crystal  space group  case  functional  remark  electron band mass [m₀]
BaAu2O4  I41/a  -  DFT (PBEsol)  -  2.43
ordered Sb2S1.5Te1.5  -  nanosheet  DFT (PBE)  -  0.15
Cd2ZnCl6  C2/m  +0.8% biaxial strain in the (010) plane  PBE+D3(BJ)  -  0.38
Co4CdZnO8  F-43m  -  DFT (PBEsol)  -  1.00
PbZrBa2O6  P4/mmm  -  r2SCAN meta-GGA  -  0.29
Ti2HfPb3O9  Cmmm  under 2 GPa  r²SCAN+rVV10  doubtful  0.77
Ti2SrBaO6  Amm2  at the lattice parameters of BaCaTi2O6  RPBE  -  0.86
BiS2  C2/m  -1.6% uniaxial strain along [100]  SCAN  -  0.36